Computed values

DFT (PBEsol) run on Ra₂PdO₃(001) surface [Immm, No. 71], 13.5 Å film finished: work function = 2.04 eV
DFT (LDA) run on VNbO₄ [P2/c, No. 13] (remark: doubtful: it includes the strain energy of another functional's geometry) finished: formation energy = -2.74 eV/atom
hybrid DFT (HSE06) run on La2Zn2AsSbO2 [P4mm], Cd substituting for Zn, 1 in 8 finished: substitution energy = 0.34 eV
r²SCANh run on Sr2ZrMnO6 [Fm-3m] (remark: not the ground state) finished: calculated widest gap near the Fermi level = 3.149 eV, calculated gap between filled and empty levels = 3.149 eV, largest spin moment on one atom = 2.659 μB
BEEF-vdW run on HgGa₂S₂Se₂ [C2, No. 5], Au_Hg, 1 in 5 finished: calculated widest gap near the Fermi level = 0.800 eV, calculated gap between filled and empty levels = 0.000 eV
optPBE-vdW run on PuOBr (plutonium oxybromide) [P4/nmm, No. 129] (remark: doubtful: it includes the strain energy of another functional's geometry) finished: formation energy = -2.85 eV/atom; vs experiment: formation enthalpy = -212.4 kcal/mol (298 K)
rev-vdW-DF2 run on ScRh6As4 [P-6m2] finished: density of states within about 0.4 eV of the Fermi level = 0.555 states/eV per atom
DFT (r2SCAN) run on Zr₃GeO₈ [I4̄2m, No. 121], Liᵢ⁰, 24-atom cell, from the pure elements finished: formation energy = 1.65 eV